Calculated properties

CsRbNi2Cl6 in P-6m2, neutral F interstitial, 30-atom cell, from the pure elements / PBEsol (remark: doubtful: it includes the strain energy of another functional's geometry) / formation energy: -0.88 eV
orthorhombic SrPbTi$_{2}$O$_{6}$ in Pmm2, N atom occupying an O lattice site (site 2 of 4), x_N = 8.33% / r2SCAN (remark: doubtful) / largest spin moment on one atom: 0.492 μB
tetragonal MgCdO$_{2}$ in P4/mmm / CHGNet 0.3.0 (machine-learned potential) / elastic Debye temperature: 421.6 K
orthorhombic VRuNb$_{2}$O$_{8}$ in Immm / PBEsol (remark: doubtful) / density of states within about 0.4 eV of the Fermi level: 0.507 states/eV per atom / spin polarisation near the Fermi level: 58.79 % / largest spin moment on one atom: 1.146 μB / energy of mixing from RuNbO4 and VNbO4 in the Cmmm structure: -8.614 meV/atom
tetragonal Ti$_{2}$Ag in I4/mmm, Au atom occupying an Ag lattice site, on 1 of 9 sublattice sites / LDA / substitution energy: -0.89 eV
orthorhombic Ta$_{2}$NbGe$_{6}$ in C222 / PBEsol (remark: without LO-TO splitting) / highest zone-center phonon: 265 cm⁻¹
trigonal Zr$_{3}$CN$_{2}$ in P-3m1, (10-10) slab, 11.3 Å slab / LDA / work function: 3.28 eV
Sn4Se5S3 in Cm / r²SCAN+D3(BJ)-ATM / volume: 25.4 Å³ per atom